Simulation summary

r²SCAN gives YRh₂P₂ (P4/nmm, tetragonal) (uniaxial strain ε = -2% along [001]) an average strain perpendicular to the loading direction of 0.729 %.